gaseous GeF(OH)3, name: fluorotrihydroxygermane; ωB97M-V//ωB97X-D3(BJ) (remark: not checked against measurements); vertical IP: 12.38 eV; adiabatic ionization energy: 11.38 eV; electron affinity E(optimized neutral) − E(optimized anion): 0.38 eV; anion vertical detachment energy: 2.66 eV
gaseous GaMe2(SH), name: dimethyl(sulfanyl)gallium; ωB97M-V//ωB97X-D3(BJ) (remark: not checked against measurements); vertical IP: 9.57 eV; adiabatic ionization energy: 8.94 eV; electron affinity E(optimized neutral) − E(optimized anion): 0.17 eV; anion vertical detachment energy: 1.12 eV
gaseous SF2Cl, name: chlorodifluorosulfur; CCSD(T)//ωB97X-D3(BJ) (remark: not checked against measurements); vertical IP: 10.16 eV; vertical electron affinity: 2.36 eV; anion vertical detachment energy: 4.08 eV
gaseous BMe2Et, name: ethyldimethylborane; PBE0-D3(BJ)//ωB97X-D3(BJ); vertical IP: 10.08 eV; adiabatic ionization energy: 9.13 eV
gaseous NFCl, name: chlorofluoronitrogen; B2GP-PLYP-D3(BJ)//ωB97X-D3(BJ) (remark: not checked against measurements); vertical IP: 10.96 eV; adiabatic ionization energy: 10.72 eV; vertical electron affinity: 1.10 eV
gaseous CF3C≡CH, name: 3,3,3-trifluoropropyne; PBE0-D3(BJ)//ωB97X-D3(BJ); vertical IP: 11.93 eV; adiabatic ionization energy: 11.59 eV
gaseous Ni(CO)(PF3), name: carbonyl(trifluorophosphine)nickel; B2GP-PLYP-D3(BJ)//ωB97X-D3(BJ) (remark: not checked against measurements; the double hybrid and the other functionals disagree); vertical IP: 9.38 eV; adiabatic ionization energy: 8.81 eV
gaseous Hf(NEt2), name: (diethylamido)hafnium; CCSD(T)//ωB97X-D3(BJ) (remark: not checked against measurements; spin-contaminated); vertical IP: 5.91 eV; adiabatic ionization energy: 5.82 eV
gaseous BH2(CO), name: carbonyldihydridoboron; r2SCAN-D4//ωB97X-D3(BJ) (remark: not checked against measurements); vertical IP: 9.19 eV; adiabatic ionization energy: 8.98 eV; vertical electron affinity: 0.88 eV; electron affinity E(optimized neutral) − E(optimized anion): 1.04 eV; anion vertical detachment energy: 1.12 eV
gaseous Ta(NtBu), name: (tert-butylimido)tantalum; CCSD(T)//ωB97X-D3(BJ) (remark: not checked against measurements); vertical IP: 6.92 eV
gaseous GeCl3(OiPr), name: trichloro(isopropoxy)germane; PBE0-D3(BJ)//ωB97X-D3(BJ) (remark: not checked against measurements); vertical IP: 10.41 eV; vertical electron affinity: 0.27 eV; electron affinity E(optimized neutral) − E(optimized anion): 1.67 eV; anion vertical detachment energy: 3.32 eV
gaseous XeF4, name: xenon tetrafluoride; B2GP-PLYP-D3(BJ)//ωB97X-D3(BJ) (remark: not checked against measurements); vertical IP: 12.85 eV; adiabatic ionization energy: 12.66 eV; vertical electron affinity: 1.42 eV; electron affinity E(optimized neutral) − E(optimized anion): 3.35 eV; anion vertical detachment energy: 5.31 eV
gaseous TeI, name: tellurium monoiodide; CCSD(T)//ωB97X-D3(BJ) (remark: not checked against measurements); vertical IP: 8.35 eV; adiabatic ionization energy: 8.39 eV; electron affinity E(optimized neutral) − E(optimized anion): 2.37 eV
gaseous BCl2(NH3), name: amminedichloroboron; CCSD(T)//ωB97X-D3(BJ) (remark: not checked against measurements); vertical IP: 6.81 eV; adiabatic ionization energy: 5.57 eV; vertical electron affinity: 0.29 eV; adiabatic EA (anion relaxes to weakly associated fragments): 0.59 eV; vertical photodetachment energy of the anion (loosely associated fragments): 2.45 eV
gaseous Rh(NH3), name: amminerhodium; B2GP-PLYP-D3(BJ)//ωB97X-D3(BJ) (remark: not checked against measurements); vertical IP: 6.03 eV; adiabatic ionization energy: 6.05 eV
gaseous Ge(vinyl)3, name: trivinylgermanium; ωB97M-V//ωB97X-D3(BJ) (remark: not checked against measurements); vertical IP: 6.83 eV; adiabatic ionization energy: 6.07 eV; vertical electron affinity: 0.91 eV; electron affinity E(optimized neutral) − E(optimized anion): 1.66 eV; anion vertical detachment energy: 2.21 eV